Computed values

Formula & Case & Theory & Remark & Net spin on all the Al atoms [electrons] & Net spin on all the Hf atoms [electrons] & Net spin on all the O atoms [electrons] \\
\hline
α-aluminium oxide & O–Hf complex ($\mathrm{O_{i}}$–$\mathrm{Hf_{Al}}$), 0 charge state, S = 1/2, symmetry close to C1 & r2SCAN on HSE06 geometries & this charge is never the stable one & -0.02 & 0.02 & 1.00 \\